DFT results

[HSE06 hybrid DFT] amorphous In-Ga-Zn-O (In:Ga:Zn = 3:1:1), O vacancy (charge +1; the missing O was bonded to 2 In, 1 Ga and 1 Zn; nearest metals Ga at 1.6 Å, In at 2.2 Å, In at 2.3 Å, Zn at 2.6 Å and Ga at 3.2 Å) (remark: not checked against measurements; a learned potential made the glass; the structure isn't a minimum in HSE06; it may ionize in a larger cell): energy relative to the mean of the two neighbouring charge states (positive if this form is never stable) = 1.06 eV
[HSE06 hybrid DFT] amorphous In-Ga-Zn-O (In:Ga:Zn = 1:1:4), O vacancy holding one H (charge 0; as H on metal; the missing O was bonded to 1 In and 2 Zn; nearest metals Zn at 1.8 Å, Zn at 1.9 Å, In at 2.5 Å, Zn at 2.8 Å and In at 3.0 Å) (remark: not checked against measurements; a learned potential made the glass): energy relative to the mean of the two neighbouring charge states (positive if this form is never stable) = 1.15 eV